Simulation summary

- Ru2O5 (No. 15), chlorine-on-oxygen substitution (Cl_O) (site 3 of 3), substitution level 1/20: r2SCAN+D3(BJ) substitutional energy 2.30 eV